DFT results

compound & case & method & result \\
\hline
[ZrF(H2O)7]3+ cation in aqueous media & dodecahedral, singlet & ωB97M-V/SMD//B3LYP-D4 with no outer waters & Zr-F bond order (Wiberg) 0.77; lowest Zr–O(H2O) WBI 0.33; highest Wiberg bond index (WBI) between Zr and a coordinated water molecule 0.42 \\
aqueous species ZrF(OH)(H2O)6²⁺ & dodecahedral, singlet & ωB97M-V/SMD//B3LYP-D4 with no outer waters & Zr-F bond order (Wiberg) 0.70; bond order between zirconium and coordinated OH⁻ from Wiberg analysis 0.91; lowest Zr–O(H2O) WBI 0.28; highest Wiberg bond index (WBI) between Zr and a coordinated water molecule 0.34 \\